Simulation summary

With r2SCAN shifted to the HSE06 gap, we obtain for CaYbGe2N4 in I-4 an ordinary-ray index of refraction at a wavelength of 589 nm of 2.51 and a refractive index nc at 589 nm of 2.42.

With r2SCAN+rVV10 shifted to the HSE06 gap, we obtain for DyHCl2 in P63/mmc an ordinary-ray index of refraction at a wavelength of 589 nm of 2.04 and a refractive index nc at 589 nm of 1.91.

With r2SCAN+rVV10 shifted to the HSE06 gap, we obtain for CsZnCmS3 in Cmcm a real part of the refractive index for E ∥ a at 589 nm of 2.34, a nb(589 nm) of 2.20 and a refractive index nc at 589 nm of 2.35.

Calculations on BaYAuTe3 in P21/m with r2SCAN+rVV10 shifted to the HSE06 gap yield a nb(589 nm) of 3.31, a RI at 589 nm (vibration direction 35° from a) of 3.31 and a n (λ = 589 nm, E at 50° to c) of 3.47.

With r2SCAN+U shifted to the HSE06 gap, we obtain for MgMnInO4 in P4122 an ordinary-ray index of refraction at a wavelength of 589 nm of 2.04 and a refractive index nc at 589 nm of 1.86.

Calculations on Bi4(Te2O10)(IO3)2Cl2 in Cc with r2SCAN shifted to the HSE06 gap + SOC yield a n (λ = 589 nm, E at 28° to c) of 2.19, a RI at 589 nm (vibration direction 14° from a) of 2.25 and a nb(589 nm) of 2.26.

Calculations on RbYHgO3 in P21/m with r2SCAN shifted to the HSE06 gap yield a real part of the refractive index for E ∥ a at 589 nm of 1.84, a nb(589 nm) of 1.88 and a refractive index at 589 nm normal to the ab plane of 2.14.

With r2SCAN+U shifted to the HSE06 gap, we obtain for FeIn2PuO8 in Cmmm a real part of the refractive index for E ∥ a at 589 nm of 2.79, a nb(589 nm) of 2.45 and a refractive index nc at 589 nm of 3.64.

Calculations on MnP2O7 in P21/c with r2SCAN+U shifted to the HSE06 gap yield a nb(589 nm) of 1.99, a RI at 589 nm (vibration direction 60° from a) of 2.00 and a n (λ = 589 nm, E at 29° to c) of 2.02.

Calculations on orthorhombic osmium(VI) fluoride with r2SCAN+rVV10 shifted to the HSE06 gap yield a real part of the refractive index for E ∥ a at 589 nm of 0.04, a nb(589 nm) of 1.41 and a refractive index nc at 589 nm of 1.07.

Calculations on Cu3OF5 in Pc with r2SCAN shifted to the HSE06 gap yield a RI at 589 nm (vibration direction 53° from a) of 3.09, a n (λ = 589 nm, E at 32° to c) of 3.24 and a nb(589 nm) of 3.39.

With r2SCAN shifted to the HSE06 gap, we obtain for MgV2O6 in Amm2 a real part of the refractive index for E ∥ a at 589 nm of 2.04, a nb(589 nm) of 1.86 and a refractive index nc at 589 nm of 2.03.

With r2SCAN+U shifted to the HSE06 gap, we obtain for V2O3F2 in P-1 a n (λ = 589 nm, E at 15° to c) of 2.33, an index of refraction at 33° to the b-axis for a wavelength of 589 nm of 2.50 and a RI at 589 nm (vibration direction 25° from a) of 2.73.

Calculations on CsBaMg2F7 in P4/mmm with r2SCAN shifted to the HSE06 gap yield an ordinary-ray index of refraction at a wavelength of 589 nm of 1.48 and a refractive index nc at 589 nm of 1.47.

With r2SCAN+rVV10 shifted to the HSE06 gap, we obtain for BaSn2Te3 in P-3m1 an ordinary-ray index of refraction at a wavelength of 589 nm of 5.83 and a refractive index nc at 589 nm of 5.07.

With r2SCAN shifted to the HSE06 gap, we obtain for CsTlTeF6 in P3 an ordinary-ray index of refraction at a wavelength of 589 nm of 1.75 and a refractive index nc at 589 nm of 1.68.

With r2SCAN+U shifted to the HSE06 gap, we obtain for LiCdWF8 in I-4 an ordinary-ray index of refraction at a wavelength of 589 nm of 1.62 and a refractive index nc at 589 nm of 1.68.

Calculations on FrCmTe2 in P63/mmc with r2SCAN+rVV10 shifted to the HSE06 gap yield an ordinary-ray index of refraction at a wavelength of 589 nm of 3.04 and a refractive index nc at 589 nm of 2.75.

Calculations on Hf2TiS6 in C2/m with r2SCAN+rVV10 shifted to the HSE06 gap yield a RI at 589 nm (vibration direction 21° from a) of 3.30, a nb(589 nm) of 3.88 and a n (λ = 589 nm, E at 36° to c) of 4.11.

With r2SCAN+rVV10 shifted to the HSE06 gap, we obtain for nitryl fluoride in P21/c a n (λ = 589 nm, E at 49° to c) of 1.44, a nb(589 nm) of 1.63 and a RI at 589 nm (vibration direction 35° from a) of 1.68.

With r2SCAN shifted to the HSE06 gap, we obtain for Sc4O4S3 in Amm2 a real part of the refractive index for E ∥ a at 589 nm of 3.21, a nb(589 nm) of 2.55 and a refractive index nc at 589 nm of 2.38.

With r2SCAN+U shifted to the HSE06 gap, we obtain for LaMnAl11O19 in P63mc an ordinary-ray index of refraction at a wavelength of 589 nm of 1.76 and a refractive index nc at 589 nm of 1.75.

With r2SCAN+rVV10 shifted to the HSE06 gap, we obtain for C16H12N8S2 in P-1 an index of refraction at 21° to the b-axis for a wavelength of 589 nm of 1.79, a n (λ = 589 nm, E at 43° to c) of 2.14 and a n (λ = 589 nm, E at 48° to c) of 2.47.

Calculations on Fr2SnAt2Cl2 in I4/mmm with r2SCAN shifted to the HSE06 gap + SOC yield an ordinary-ray index of refraction at a wavelength of 589 nm of 2.34 and a refractive index nc at 589 nm of 2.67.

Calculations on RaSr2Po3 in P-3m1 with r2SCAN shifted to the HSE06 gap + SOC yield an ordinary-ray index of refraction at a wavelength of 589 nm of 3.13 and a refractive index nc at 589 nm of 3.18.

Calculations on CaMg2BiP in P3m1 with r2SCAN shifted to the HSE06 gap + SOC yield an ordinary-ray index of refraction at a wavelength of 589 nm of 3.69 and a refractive index nc at 589 nm of 3.84.

With r2SCAN+rVV10 shifted to the HSE06 gap, we obtain for δ-GaSe in P63mc an ordinary-ray index of refraction at a wavelength of 589 nm of 2.89 and a refractive index nc at 589 nm of 2.92. In the lab, GaSe (phase not stated) shows a refractive index of 2.81 (single crystal, at 10600 nm, in the basal plane, 293 K) and a refractive index of 2.46 (single crystal, at 5300 nm, along c, 293 K).

With r2SCAN+rVV10 shifted to the HSE06 gap, we obtain for Na3Ba3SbAs2 in P-62m an ordinary-ray index of refraction at a wavelength of 589 nm of 3.56 and a refractive index nc at 589 nm of 3.27.

Calculations on C10H12Cl2N4O2Zn in P-1 with r2SCAN+rVV10 shifted to the HSE06 gap yield a n (λ = 589 nm, E at 56° to c) of 1.56, an index of refraction at 36° to the b-axis for a wavelength of 589 nm of 1.87 and a n (λ = 589 nm, E at 35° to c) of 1.90.

With r2SCAN shifted to the HSE06 gap, we obtain for BaZnIrO5 in C2/c an index of refraction for 589 nm light polarized perpendicular to the bc-plane of 3.42, a nb(589 nm) of 3.75 and a refractive index nc at 589 nm of 5.08.

With r2SCAN+rVV10 shifted to the HSE06 gap, we obtain for C15H22O2 in P21 a RI at 589 nm (vibration direction 49° from a) of 1.58, a nb(589 nm) of 1.69 and a n (λ = 589 nm, E at 30° to c) of 1.70.

Calculations on KMgFe(PO4)2 in P21/c with r2SCAN+U shifted to the HSE06 gap yield an index of refraction at 589 nm approximately perpendicular to the bc-plane of 1.66, a nb(589 nm) of 1.69 and a n (λ = 589 nm, E at 6° to c) of 1.71.